First-principles data

Q: What does rev-vdW-DF2//r²SCAN+rVV10 give for Mo(C6H6)2 adsorbed on O-covered TiN(111) (1 ML O in the sites the next N layer would occupy), 1/3 of the O carrying H (0.93 nm² supercell) (remark: not checked against measurements; a structure isn't fully relaxed)?
A: The molecular E_ads, negative for exothermic adsorption is -0.89 eV.

Q: What does ωB97M-V//r²SCAN+rVV10 give for methoxo(methyl)bis(methylcyclopentadienyl)hafnium adsorbed on alpha-cristobalite SiO2(101) with 4.9 surface hydroxyls per nm² present as single silanols (1.63 nm² supercell) (remark: not checked against measurements)?
A: The molecular E_ads, negative for exothermic adsorption is -1.19 eV.

Task: estimate the RPBE//r²SCAN+rVV10 result for MoCl5 adsorbed on tungsten (110) surface with an ordered (2×1) oxygen adlayer in three-fold hollows at half-monolayer coverage (1.13 nm² supercell) (remark: not checked against measurements).
Answer: molecular E_ads, negative for exothermic adsorption -0.65 eV

Task: estimate the optB88-vdW//r²SCAN+rVV10 result for (cyclopentadienyl)tris(dimethylamido)hafnium adsorbed on a full inhibitor layer of 1-hexyne (bound by BuCCH + OH* → C6H9* + H2O; 5.0 per nm²), less one molecule per cell, on amorphous HfO2 with 6.7 OH/nm² (1.19 nm² supercell) (remark: not checked against measurements; one patch of a glass that a learned potential made).
Answer: molecular E_ads, negative for exothermic adsorption -1.15 eV

Q: What does RPBE//r²SCAN+rVV10 give for MoF6 adsorbed on bare Ru(10-10) (0.92 nm² cell) (remark: not checked against measurements; its electronic state is in doubt; r2SCAN+rVV10's magnetism here may be an artefact)?
A: The molecular E_ads, negative for exothermic adsorption is -1.14 eV.

Q: What does optB88-vdW//r²SCAN+rVV10 give for trimethylindium adsorbed on a full inhibitor layer of aniline (bound by aniline + OH* → C6H6N* + H2O; 4.5 per nm²), less one molecule per cell, on amorphous Al2O3 with 7.2 OH per nm² (1.11 nm² cell) (remark: not checked against measurements; one patch of a glass that a learned potential made; the slab has a lower form)?
A: The molecular E_ads, negative for exothermic adsorption is -1.23 eV.